Calculated properties

r2SCAN+rVV10 with HSE06 band edges gives Ga-site Mg (MgGa) in AgCuGa$_{2}$Te$_{2}$Se$_{2}$ in C2, no. 5 (site 2b at 0 0.27 0.5, in the growth that favours it most) a defect formation energy E^f for a mid-gap Fermi level of 0.41 eV.

HSE06 gives the (102) facet of Cd$_{3}$BeS$_{4}$ in I$\bar{4}$2m, no. 121 (terminated by S over Cd$_{3}$BeS$_{2}$, from the bulk band edges) an ionization energy of 6.73 eV.